* RuCoNi2Si8 (Fmmm, No. 69), Zn_Ni center, 1 in 4: r2SCAN+SOC density of electronic states g(E) within roughly 0.4 eV on either side of the Fermi level 0.225 states/eV per atom
* BaCaF2 (R-3m, No. 166), (10-10) slab, 6.3 Å film: HSEsol (remark: doubtful: it includes the strain energy of another functional's geometry) E_surf 0.55 J/m²
* MgCd2SnO4 (Amm2, No. 38), neutral Mg_Cd center, 32-atom cell: MS1 computed occupied-unoccupied gap 0.805 eV
* Al2PAs (P-4m2, No. 115), neutral V_P center, 32-atom cell: r2SCAN (remark: doubtful: the cell's symmetry or starting geometry may have kept it from a lower structure) average outward displacement of the defect's nearest neighbors -0.164 angstrom, largest displacement magnitude among host-lattice atoms 0.197 angstrom
* Ga3PAsSb (P3m1, No. 156), neutral V_As center (site 2 of 2), 36-atom cell: r2SCAN computed occupied-unoccupied gap 0.000 eV
* MgZr3N (Cmcm): PBEsol density of electronic states g(E) within roughly 0.4 eV on either side of the Fermi level 0.660 states/eV per atom
* MgBe2S3 (Cc): PET-OMat-S (machine-learned potential) ΔEf -1.14 eV per atom
* NbRh3 (Pm-3m, No. 221): vdW-DF-cx density of electronic states g(E) within roughly 0.4 eV on either side of the Fermi level 0.644 states/eV per atom
* Mg2LaAs2 (P-3m1, No. 164), (10-11) slab, 10.0 Å film: r2SCAN mean nearest-neighbour distance 2.689 angstrom, slab thickness d between the centres of the outermost atoms 9.204 angstrom, shortest interatomic contact 2.545 angstrom
* Pt2Fe3Si2 (C2/m, No. 12): r2SCAN magnetic moment 1.12 μB/atom
* NbMoN (P3m1, No. 156), (11-20) slab, 4.6 Å film: MS0 density of electronic states g(E) within roughly 0.2 eV on either side of the Fermi level 1.006 states/eV per atom
* BaDy2NiO5 (Immm), (100) surface, 3.7 Å film: PBEsol mean nearest-neighbour distance 2.147 angstrom, slab thickness d between the centres of the outermost atoms 2.706 angstrom, shortest interatomic contact 2.021 angstrom
* Ga2Al3N2P3 (P1, No. 1), neutral Ga_Al center (site 2 of 3), 30-atom cell, from the pure elements: WC (remark: doubtful: it includes the strain energy of another functional's geometry) defect formation energy 0.75 eV
* Nb2CoNi3 (P6_3/mmc, No. 194), (10-10) slab, 8.2 Å film: HSE06 magnetic moment 0.78 μB/atom
* TiCoAl (P6_3/mmc, No. 194), (10-10) slab, 10.8 Å film: PBEsol density of electronic states g(E) within roughly 0.2 eV on either side of the Fermi level 0.537 states/eV per atom
* Cs2LiAgBr2Cl2 (Pmm2, No. 25): HSE06 threshold energy for strong absorption (10 per micrometer) 5.595 eV, reflectivity at 589 nm 6.825 %, index of refraction at 589 nm 1.707, extinction coefficient at 589 nm 0.000, index of refraction at 193 nm 2.019, extinction coefficient at 193 nm 0.179
* IrNi3Se8 (P-3m1, No. 164), nanosheet, 1 layer: MS-PBEl workfunction 5.21 eV
* MgCN2 (R-3m, No. 166), (10-10) slab, 7.5 Å film: r2SCAN mean nearest-neighbour distance 1.411 angstrom, slab thickness d between the centres of the outermost atoms 6.350 angstrom, shortest interatomic contact 1.179 angstrom
* Ni3AgAl4 (P4/mmm): HSE06 density of electronic states g(E) within roughly 0.4 eV on either side of the Fermi level 0.260 states/eV per atom
* In3Ga3As2Sb4 (P3m1, No. 156), neutral As_In center (site 3 of 3), 36-atom cell: r2SCAN average outward displacement of the defect's nearest neighbors -0.010 angstrom, largest displacement magnitude among host-lattice atoms 0.058 angstrom
* Cd3ZnSe2Te2 (Pmm2, No. 25), neutral Cd_Zn center, 32-atom cell, from the pure elements: r2SCAN+SOC (remark: doubtful: it includes the strain energy of another functional's geometry) defect formation energy -0.04 eV
* GeSi5C5Sn (P3, No. 143), B_C center (site 2 of 3), 1 in 30: PBEsol substitution energy 0.97 eV
* Ni8Au (I4/mmm), neutral Au-on-Ni antisite (next to 2 Au and 10 Ni), 27-atom cell: PBEsol average outward displacement of the defect's nearest neighbors 0.048 angstrom, largest displacement magnitude among host-lattice atoms 0.074 angstrom
* Pd3Cu5 (Cmmm, No. 65), neutral V_Pd center (next to 8 Cu and 4 Pd), 32-atom cell: r2SCAN average outward displacement of the defect's nearest neighbors -0.062 angstrom, largest displacement magnitude among host-lattice atoms 0.109 angstrom
* CuGaSn3O8 (Cm, No. 8): r2SCAN density of electronic states g(E) within roughly 0.4 eV on either side of the Fermi level 0.376 states/eV per atom
* WPt6Ni (P4/mmm, No. 123), neutral V_W center, 32-atom cell: HSE06 density of electronic states g(E) within roughly 0.4 eV on either side of the Fermi level 0.570 states/eV per atom, spin polarization around the Fermi energy -19.81 %, total spin magnetic moment of the cell 9.346 μ_B, highest spin moment of any atom 1.086 μ_B
* Cu5In (P-62m, No. 189), (10-10) slab, 4.0 Å film: LDA computed bandgap 0.00 eV
* Ir6CoGa5 (Immm, No. 71), neutral V_Ir center (8-fold site), 24-atom cell, from the pure elements: PBEsol defect formation energy 0.43 eV
* InAlB2N4 (Pmm2, No. 25), neutral V_Al center, 32-atom cell: PBEsol total spin magnetic moment of the cell 1 μ_B, highest spin moment of any atom 0.312 μ_B
* RaSr2S3 (P-3m1, No. 164), (11-20) slab, 8.7 Å film: r2SCAN CBM depth below vacuum 1.55 eV
* Ba2Ag (P31m), neutral Ba vacancy (4-fold site), 27-atom cell: HSE06 density of electronic states g(E) within roughly 0.4 eV on either side of the Fermi level 0.913 states/eV per atom
* stannite-type CuZn2InS4, (100) slab, 13.6 Å film: LDA (remark: doubtful: it includes the strain energy of another functional's geometry) E_surf 1.21 J/m²